K diffusion by exchange with a vacancy in ScAl (space group Pm3̄m) (on Al's site, paired with a vacancy of Al) was studied in r2SCAN, where its QTAIM (Bader) net atomic charge of K at the saddle point equals 0.45 e, its local magnetic moment on K in the transition state equals 0 μB, its defect relaxation volume in the saddle-point configuration equals 29.2 Å³, its minimum K-Sc distance at the transition state equals 2.80 angstrom and its minimum K-Al distance at the transition state equals 3.16 angstrom.